Computed values

compound, symmetry, system, functional, result, expt.
Ti6LiZn2Sn3, C2/m, -, SG4, volume 16.8 Å³ per atom, -
ordered BaSrTiSe2.5S1.5, P1, -, DFT (LDA), theoretical band gap 1.94 eV, -
Ti2InC, P63/mmc, -, DFT-PBEsol, theoretical band gap 0.00 eV, "band gap 0 eV (a metal, no gap)"
stannite Cu2CdSnSe4, -, +3% uniaxial strain along [001], DFT-PBEsol, "energy relative to the unstrained cell 2.513 meV/atom; uniaxial stress, positive in tension 1.165 GPa", -